## ScVSiGe (#4), superlattice with a 2 + 2 repeat
GGA-PBE results
average distance from Ge to its 9 nearest neighbors: 2.680 Å
average distance from Si to its 9 nearest neighbors: 2.630 Å

## Y2Al2SiGe (Amm2), 1 + 1 superlattice
GGA-PBE results
average distance from Ge to its 9 nearest neighbors: 2.874 Å